Simulation summary

Sc6MgAl5 (Cmmm); r2SCAN; volume 20 Å³ per atom
Ba2Pd3P (Pmm2, no. 25); r2SCAN; interband ε2 (3 eV) 9.1; interband ε2 (5 eV) 4.3